formula  symmetry  method  ħω_p [eV]  rms Fermi velocity ⟨v_F²⟩^(1/2) [×10⁵ m/s]  ρλ [×10⁻¹⁶ Ω m²]  lowest plasma frequency ω<sub>p</sub> [eV]  maximum plasma energy ħω_p [eV]  product of resistivity and electron mean free path along the most favourable axis [×10⁻¹⁶ Ω m²]
Ba3Sr3In2Ga  P-62m  r2SCAN  1.98  3.68  51.4  1.12  3.04  24.9